First-principles data

GaP, Zr substituting for Ga, global-minimum configuration found for each charge state by DFT (r2SCAN) (remark: not checked against measurements) → relaxation volume at charge -1, Fermi level at the top of the valence band 12.3 Å³, relaxation volume in charge state -1 with the Fermi level at the conduction band minimum 15.4 Å³, change in formation energy per unit tensile biaxial strain in the (001) plane for charge state -1 with the Fermi level at the valence band maximum -78 meV/%, ∂E_form/∂ε for [110] uniaxial loading with free lateral relaxation, tensile strain positive, charge -1, Fermi energy at the VBM -38 meV/%
rutile GeO2 (P42/mnm), interstitial Ca, in the lowest form on its migration path by DFT (PBEsol) (remark: a rival form or path lies close; not checked against measurements) → relaxation volume at charge +2, Fermi level at the top of the valence band 25.4 Å³, relaxation volume in charge state +2 with the Fermi level at the conduction band minimum 41.9 Å³
4H-SiC, O substituting for C next to S substituting for C, global-minimum configuration found for each charge state by hybrid DFT (HSE06) (remark: not checked against measurements) → relaxation volume at charge +1, Fermi level at the top of the valence band 11.3 Å³, relaxation volume in charge state +1 with the Fermi level at the conduction band minimum 11.6 Å³, change in formation energy per unit tensile biaxial strain in the (001) plane for charge state +1 with the Fermi level at the valence band maximum -346 meV/%, lowest slope of formation energy vs. tensile strain among defect orientations, uniaxial stress along [100], charge +1, Fermi level at the valence band maximum -250 meV/%, strain coefficient of the formation energy (tension positive) for uniaxial loading along [100] with free lateral relaxation, most positive over orientations, charge +1, Fermi level at E_V -56 meV/%
GaN, Mg substituting for Ga next to P substituting for N, global-minimum configuration found for each charge state by DFT (r2SCAN) (remark: not checked against measurements) → V_rel (q = 0) 16.2 Å³, rate of change of formation energy with (001) in-plane biaxial tensile strain at charge 0 -420 meV/%, formation energy change per unit tensile strain under [100] uniaxial stress, defect charge 0 -142 meV/%
cubic Mo₃Al (Pm3̄n), V_Al–B complex, nearest neighbors of B: 12 Mo by DFT (r2SCAN) (remark: rough, from a coarse k-mesh) → relaxation volume -7.2 Å³
rhombohedral perovskite LaAlO₃, Ca substituting for La next to Ca substituting for La, global-minimum configuration found for each charge state by hybrid DFT (HSE06) (remark: rough, as the host's stress is far from linear; not checked against measurements) → V_rel (q = 0) 0.0 Å³, rate of change of formation energy with (001) in-plane biaxial tensile strain at charge 0 59 meV/%, dE_f/dε for uniaxial stress ∥ [100] (ε > 0 in tension, q = 0, min. over orientations) -42 meV/%, strain derivative of the defect formation energy for uniaxial stress along [100] (tensile strain positive), charge state 0, maximum over defect orientations 77 meV/%
corundum (Al₂O₃), Hf substituting for Al next to the O self-interstitial, global-minimum configuration found for each charge state by DFT (r2SCAN) (remark: not checked against measurements) → relaxation volume at charge +1, Fermi level at the top of the valence band 19.4 Å³, relaxation volume in charge state +1 with the Fermi level at the conduction band minimum 27.4 Å³, change in formation energy per unit tensile biaxial strain in the (001) plane for charge state +1 with the Fermi level at the valence band maximum -450 meV/%, lowest slope of formation energy vs. tensile strain among defect orientations, uniaxial stress along [100], charge +1, Fermi level at the valence band maximum -294 meV/%, strain coefficient of the formation energy (tension positive) for uniaxial loading along [100] with free lateral relaxation, most positive over orientations, charge +1, Fermi level at E_V -42 meV/%
CaF2 (Fm-3m), O on F's site next to a vacancy of F, in its lowest form at each charge by DD-r2SCAN (remark: not checked against measurements) → relaxation volume at charge -1, Fermi level at the top of the valence band 6.1 Å³, relaxation volume in charge state -1 with the Fermi level at the conduction band minimum -5.2 Å³
GaAs, Ga-on-As antisite next to an As vacancy, global-minimum configuration found for each charge state by DD-r2SCAN → relaxation volume at charge +1, Fermi level at the top of the valence band 22.0 Å³, relaxation volume in charge state +1 with the Fermi level at the conduction band minimum 40.3 Å³, lowest (most negative or least positive) strain derivative of the formation energy among defect orientations, (001) biaxial tension, charge state +1, Fermi level at the valence band maximum -139 meV/%, max. slope of formation energy vs. (001) biaxial tensile strain across orientational variants of the defect, q = +1, E_F = VBM -75 meV/%, lowest slope of formation energy vs. tensile strain among defect orientations, uniaxial stress along [110], charge +1, Fermi level at the valence band maximum -72 meV/%, strain coefficient of the formation energy (tension positive) for uniaxial loading along [110] with free lateral relaxation, most positive over orientations, charge +1, Fermi level at E_V -10 meV/%
Ge, As at a substitutional site next to a monovacancy, global-minimum configuration found for each charge state by DFT (r2SCAN) (remark: the spin is unsure) → relaxation volume at charge -1, Fermi level at the top of the valence band -16.2 Å³, relaxation volume in charge state -1 with the Fermi level at the conduction band minimum -23.7 Å³, change in formation energy per unit tensile biaxial strain in the (001) plane for charge state -1 with the Fermi level at the valence band maximum 95 meV/%, lowest slope of formation energy vs. tensile strain among defect orientations, uniaxial stress along [110], charge -1, Fermi level at the valence band maximum 14 meV/%, strain coefficient of the formation energy (tension positive) for uniaxial loading along [110] with free lateral relaxation, most positive over orientations, charge -1, Fermi level at E_V 78 meV/%
HfZrO₄ (Pc), Sc substituting for Hf next to W substituting for Hf, alloy with ordered site occupancies, energetically preferred defect structure taken separately for each charge by DFT (r2SCAN) (remark: not checked against measurements) → V_rel (q = 0) -3.6 Å³
monoclinic HfO₂, In substituting for Hf next to Nb substituting for Hf, global-minimum configuration found for each charge state by HSEsol (remark: not checked against measurements) → V_rel (q = 0) -0.7 Å³, rate of change of formation energy with (001) in-plane biaxial tensile strain at charge 0 44 meV/%, formation energy change per unit tensile strain under [100] uniaxial stress, defect charge 0 11 meV/%
β-Ga₂O₃ (C2/m), Li substituting for Ga next to Ti substituting for Ga, global-minimum configuration found for each charge state by hybrid DFT (HSE06) (remark: not checked against measurements) → relaxation volume at charge -1, Fermi level at the top of the valence band 3.8 Å³, relaxation volume in charge state -1 with the Fermi level at the conduction band minimum -3.6 Å³, change in formation energy per unit tensile biaxial strain in the (001) plane for charge state -1 with the Fermi level at the valence band maximum -57 meV/%, ∂E_form/∂ε for [100] uniaxial loading with free lateral relaxation, tensile strain positive, charge -1, Fermi energy at the VBM -16 meV/%
diamond (C), Pt at a substitutional site, global-minimum configuration found for each charge state by hybrid DFT (HSE06) (remark: the spin is unsure) → V_rel (q = 0) 14.2 Å³, minimum dE_f/dε over defect orientations for biaxial tensile strain in the (001) plane, charge state 0 -883 meV/%, upper bound over defect orientations of the formation energy change per unit tensile biaxial strain in the (001) plane, defect charge 0 -656 meV/%, dE_f/dε for uniaxial stress ∥ [110] (ε > 0 in tension, q = 0, min. over orientations) -614 meV/%, strain derivative of the defect formation energy for uniaxial stress along [110] (tensile strain positive), charge state 0, maximum over defect orientations -260 meV/%
cubic Al₃Li (Pm3̄m), interstitial Cl by DFT (r2SCAN) → relaxation volume in a 216-site supercell 27.6 Å³, nearest defect atom–Li distance 2.09 Å
MgO, B substituting for Mg next to Ga substituting for Mg, global-minimum configuration found for each charge state by DFT (r2SCAN) (remark: not checked against measurements) → relaxation volume at charge +2, Fermi level at the top of the valence band 2.9 Å³, relaxation volume in charge state +2 with the Fermi level at the conduction band minimum 22.5 Å³, lowest (most negative or least positive) strain derivative of the formation energy among defect orientations, (001) biaxial tension, charge state +2, Fermi level at the valence band maximum -48 meV/%, max. slope of formation energy vs. (001) biaxial tensile strain across orientational variants of the defect, q = +2, E_F = VBM -30 meV/%, lowest slope of formation energy vs. tensile strain among defect orientations, uniaxial stress along [110], charge +2, Fermi level at the valence band maximum -44 meV/%, strain coefficient of the formation energy (tension positive) for uniaxial loading along [110] with free lateral relaxation, most positive over orientations, charge +2, Fermi level at E_V 15 meV/%
beta-Si₃N₄, C substituting for Si next to Ge substituting for Si, global-minimum configuration found for each charge state by DFT (r2SCAN) (remark: not checked against measurements) → relaxation volume at charge -2, Fermi level at the top of the valence band 2.9 Å³, relaxation volume in charge state -2 with the Fermi level at the conduction band minimum -1.7 Å³, change in formation energy per unit tensile biaxial strain in the (001) plane for charge state -2 with the Fermi level at the valence band maximum 15 meV/%, lowest slope of formation energy vs. tensile strain among defect orientations, uniaxial stress along [100], charge -2, Fermi level at the valence band maximum -11 meV/%, strain coefficient of the formation energy (tension positive) for uniaxial loading along [100] with free lateral relaxation, most positive over orientations, charge -2, Fermi level at E_V 33 meV/%
hexagonal Re (P6₃/mmc), C–vacancy complex, nearest neighbors of C: 5 Re by DFT (r2SCAN) (remark: rough, from a coarse k-mesh) → relaxation volume 0.7 Å³
hexagonal Al₅W (P6₃22), interstitial N next to a W vacancy by DFT (r2SCAN) → relaxation volume in a 216-site supercell 4.4 Å³, nearest defect atom–Al distance 1.94 Å, distance from the N defect atom to the center of the vacant site 1.90 Å
hexagonal La₂O₃ (P3̄m1), N substituting for O next to Zr substituting for La, global-minimum configuration found for each charge state by DD-r2SCAN (remark: not checked against measurements) → relaxation volume at charge -2, Fermi level at the top of the valence band 1.5 Å³, relaxation volume in charge state -2 with the Fermi level at the conduction band minimum 0.5 Å³, change in formation energy per unit tensile biaxial strain in the (001) plane for charge state -2 with the Fermi level at the valence band maximum -58 meV/%, lowest slope of formation energy vs. tensile strain among defect orientations, uniaxial stress along [100], charge -2, Fermi level at the valence band maximum -81 meV/%, strain coefficient of the formation energy (tension positive) for uniaxial loading along [100] with free lateral relaxation, most positive over orientations, charge -2, Fermi level at E_V 24 meV/%
tetragonal Ta₄N₅ (I4/m), V_Ta–C complex, C coordinated to 1 N, host N in off-lattice positions by DFT (r2SCAN) (remark: rough, from a coarse k-mesh) → relaxation volume 4.0 Å³
zinc-blende InP (F-43m), Y on In's site, in its lowest form at each charge by DD-r2SCAN → V_rel (q = 0) 11.4 Å³, rate of change of formation energy with (001) in-plane biaxial tensile strain at charge 0 -46 meV/%, formation energy change per unit tensile strain under [110] uniaxial stress, defect charge 0 -23 meV/%
cubic Y₂O₃, Ca substituting for Y next to N substituting for O, global-minimum configuration found for each charge state by hybrid DFT (HSE06) (remark: not checked against measurements) → relaxation volume at charge +2, Fermi level at the top of the valence band 9.0 Å³, relaxation volume in charge state +2 with the Fermi level at the conduction band minimum 18.3 Å³
Si, Au at a substitutional site next to interstitial vanadium, global-minimum configuration found for each charge state by DD-r2SCAN → relaxation volume at charge -1, Fermi level at the top of the valence band 8.8 Å³, relaxation volume in charge state -1 with the Fermi level at the conduction band minimum 11.5 Å³, change in formation energy per unit tensile biaxial strain in the (001) plane for charge state -1 with the Fermi level at the valence band maximum -69 meV/%, lowest slope of formation energy vs. tensile strain among defect orientations, uniaxial stress along [110], charge -1, Fermi level at the valence band maximum -58 meV/%, strain coefficient of the formation energy (tension positive) for uniaxial loading along [110] with free lateral relaxation, most positive over orientations, charge -1, Fermi level at E_V -7 meV/%
ZnTe (F-43m), interstitial O, in the lowest form on its migration path by DFT (PBEsol) (remark: not checked against measurements) → relaxation volume at charge -2, Fermi level at the top of the valence band 5.5 Å³, relaxation volume in charge state -2 with the Fermi level at the conduction band minimum -24.7 Å³
orthorhombic MoN (Pnma), interstitial Br, ground-state site, kick-out geometry with Br on the N site, Br neighbors: 6 Mo and 8 N, matrix N shifted off-lattice by DFT (r2SCAN) (remark: rough, from a coarse k-mesh) → relaxation volume 23.7 Å³
bromellite (BeO), B substituting for Be next to B substituting for Be, global-minimum configuration found for each charge state by hybrid DFT (HSE06) (remark: the pair may not be bound; not checked against measurements) → relaxation volume at charge +2, Fermi level at the top of the valence band -3.6 Å³, relaxation volume in charge state +2 with the Fermi level at the conduction band minimum 12.5 Å³, change in formation energy per unit tensile biaxial strain in the (001) plane for charge state +2 with the Fermi level at the valence band maximum 188 meV/%, lowest slope of formation energy vs. tensile strain among defect orientations, uniaxial stress along [100], charge +2, Fermi level at the valence band maximum 70 meV/%, strain coefficient of the formation energy (tension positive) for uniaxial loading along [100] with free lateral relaxation, most positive over orientations, charge +2, Fermi level at E_V 72 meV/%
bixbyite In₂O₃ (Ia3̄), Mo substituting for In next to interstitial F, global-minimum configuration found for each charge state by DD-r2SCAN (remark: not checked against measurements) → relaxation volume at charge +1, Fermi level at the top of the valence band 1.3 Å³, relaxation volume in charge state +1 with the Fermi level at the conduction band minimum 6.9 Å³
cubic NbC (Fm3̄m), interstitial Cl, alternative low-energy site, Cl kicks out a host C atom and occupies its site, coordinated by 6 Nb and 13 C, 0.10 Å from the nearest ideal C position, with host C displaced off-lattice by DFT (r2SCAN) (remark: rough, from a coarse k-mesh) → relaxation volume 20.9 Å³
ZnSe, interstitial F, at the lowest point of the migration energy curve by hybrid DFT (HSE06) (remark: not checked against measurements) → relaxation volume at charge -1, Fermi level at the top of the valence band 5.3 Å³, relaxation volume in charge state -1 with the Fermi level at the conduction band minimum -6.3 Å³
monoclinic ZrO₂ (P2₁/c), F substituting for O next to Ti substituting for Zr, global-minimum configuration found for each charge state by DFT (r2SCAN) (remark: not checked against measurements) → relaxation volume at charge +1, Fermi level at the top of the valence band -6.0 Å³, relaxation volume in charge state +1 with the Fermi level at the conduction band minimum -5.8 Å³, change in formation energy per unit tensile biaxial strain in the (001) plane for charge state +1 with the Fermi level at the valence band maximum 119 meV/%, ∂E_form/∂ε for [100] uniaxial loading with free lateral relaxation, tensile strain positive, charge +1, Fermi energy at the VBM 54 meV/%
alpha-quartz SiO2 (P3221), vacancy of O next to a vacancy of Si, in its lowest form at each charge by DFT (r2SCAN) (remark: depends on the cell's size; not checked against measurements) → relaxation volume at charge -1, Fermi level at the top of the valence band -11.7 Å³, relaxation volume in charge state -1 with the Fermi level at the conduction band minimum -26.6 Å³